Calculated properties

cubic Li8NiPd3Si4 (P-43m), spin-orbit: if heavy by phonons alone in r2SCAN, at 300 K -> resistivity due to electron-phonon scattering at 300 K 12.70 uOhm cm, electronic mean free path ℓ at T = 300 K from r²SCAN, with any spin–orbit coupling correction included 8.1 nm